Simulation summary

compound & symmetry & system & functional & energy relative to the unstrained cell [meV/atom] & mean in-plane stress, positive in tension [GPa] \\
\hline
VNi6Bi & P4/mmm & -3% biaxial strain in the (001) plane, other dimensions held & r2SCAN & 31.13 & -14.87 \\